Simulation summary

Compound  Space group  System  observed  Functional  Remark  net magnetization [μB/atom]
Pt3Co3Fe2  P4mm  +1% axial strain along [100] at fixed cross-section  -  LDA  -  1.43
cubic perovskite CoRbF3  -  -  -  SCAN  -  0.00
NbCrC2  R-3m  -  -  AM05  -  0.39
PtCo  Pm-3m  -  PtCo (tetragonal, P4/mmm): saturation moment per atom = 1.18 μB (low temperature)  PW91  -  1.17
TiBiRu2O6  R3  -  -  vdW-DF-C09  -  0.10
TiMnO3-II  -  -1.5% equibiaxial strain in (0001)  -  GGA-PBE  -  0.00
HgPtGd  Pnma  -  -  PBE+U  -  2.42
VS2  -  sheet  -  GGA-PBEsol  doubtful  0.00
MnPd  R-3m  -  -  LDA  not the ground state  2.07
Ti2VSnSe8  P-3m1  on the lattice of Hf2VSnSe8  -  LDA  -  0.00
Co2Fe  P-6m2  -  -  LDA  doubtful  0.52
MnBi2Se2Te2  R3m  +2% biaxial strain in the (0001) plane, other dimensions held  -  GGA-PBE  -  0.71
ordered Ta0.5Nb0.5Mn2  Amm2  -  -  GGA-PBE  -  0.00
AuCoPO4  Cmcm  -  -  PBE+U  -  0.00
ordered GdSe0.5S0.5  R-3m  -  -  r²SCAN  -  0.00
LaMnGe2O7  Cmme  -  -  PBE+U  -  0.00
Pt3Co5Fe2  P3m1  -  -  GGA-PBE  -  1.45
TiCo  Pm-3m  -  -  GGA-PBEsol  not the ground state; doubtful  0.37
V2Hf3N5  Immm  -  -  r²SCAN  doubtful  0.35
Al2Ni3Mn  I4/mmm  ordered I4/mmm structure with 67% unlike-atom pairs  -  LDA  -  0.63
AuCuO2  R-3m  at 4 GPa  -  GGA-PBEsol  doubtful: the run may have ended in a false, metastable or unconverged electronic or spin state  0.00
CoK2Se2  Ibam  ↑↓↑↓ spin stacking of (001) planes  -  GGA-PBEsol  -  0.00
CoCdO2  P4/mmm  -  -  revTPSS  not the ground state  0.75
ZnCo2O3  C2/m  FM ordering  -  GGA-PBE  -  1.00